Simulation summary

| formula | case | method | remark | result |
|---|---|---|---|---|
| freestanding nanosheet of polar Pmn2_1-phase HfO2 with (011) faces and 5 cation layers | indexed using lattice constants 3.4 × 5.1 × 3.8 Å, F⁻ addition at the (+) surface and O-to-F exchange at the (−) surface, 1 of each per lateral cell of 43 Å² | one-shot HSE06 on r²SCAN+rVV10 orbitals and geometries | not checked against measurements | polymorph energy of the bulk from which the slab was cut, measured from the monoclinic (P21/c) bulk 136.2 meV per cation |
| free-standing ZrO2 slab (parent phase: non-polar orthorhombic Pbcn, orientation: (010), cation layers: 6) | indexed with a = 5.0 Å, b = 5.6 Å, c = 5.2 Å, no adsorbates | one-shot HSE06 on r²SCAN+rVV10 orbitals and geometries | not checked against measurements | polymorph energy of the bulk from which the slab was cut, measured from the monoclinic (P21/c) bulk 108.6 meV per cation |
| a free-standing (011) film of 8 cation layers cut from polar orthorhombic (Pca21) Hf0.5Zr0.5O2 | polar axis c, Hf and Zr in alternate planes, with 1 × (3 O replaced by 2 N) on each face per 37 Å² cell | PBEsol on r²SCAN+rVV10 geometries | not checked against measurements | polymorph energy of the bulk from which the slab was cut, measured from the monoclinic (P21/c) bulk 55.2 meV per cation; vacuum level of the positively polarized surface relative to the negatively polarized surface -0.51 eV |